Computed values

| crystal | symmetry | case | theory | magnetization M [μB per atom] |
|---|---|---|---|---|
| Mn3Ge | P6_3/mmc | (0001) face, film thickness 8.3 Å | DFT-PBE | 1.50 |
| Co2Pd | P6_3/mmc | (10-10) face, film thickness 3.6 Å | DFT-PBE | 1.42 |
| MnCo | Pm-3m | (110) face, film thickness 9.9 Å | DFT-PBE | 1.96 |
| rutile-type CoF2 | - | (001) face, film thickness 4.8 Å | PBE+U | 1.00 |
| CuCo | P-6m2 | (11-20) face, film thickness 7.4 Å | DFT-PBEsol | 0.84 |
| AgCo3 | I4/mmm | (100) face, film thickness 3.7 Å | DFT-PBE | 1.29 |
| TiS | - | (11-20) film, about 11 Å thick, with Se for the outermost S | DFT-PBEsol | 0.22 |
| PbFeRu2 | Fm-3m | (110) face, film thickness 11.0 Å | DFT (LDA) | 0.90 |